First-principles data

[r2SCAN] In₄Bi₃Sb [I4mm] (remark: doubtful: it relaxed to a cell whose proportions differ from the given one's by over 8%): DOS within ~0.4 eV of EF = 0.323 states/eV per atom, frequency of the highest optical mode at Γ in the computed cell = 146.6 cm-1, alloy formation enthalpy from the P4/nmm parent compounds InBi and InSb = 1.067 meV atom⁻¹
[HSE06] Sr₂CaNi₃Si₆ [C2/m]: DOS within ~0.4 eV of EF = 0.250 states/eV per atom, frequency of the highest optical mode at Γ in the computed cell = 361.3 cm-1, alloy formation enthalpy from the R3̄m parent compounds SrNiSi₂ and CaNiSi₂ = 3.564 meV atom⁻¹